Simulation summary

CdZnIn4O8 (R3m) | GGA-PBEsol | arithmetic mean of the Voigt and Reuss shear moduli: 43.91 GPa | isotropic Young's modulus in the Voigt–Reuss–Hill (VRH) scheme: 119.8 GPa | elastic tensor component C11: 229.9 GPa | elastic tensor component C12: 120.6 GPa | elastic tensor component C13: 104.1 GPa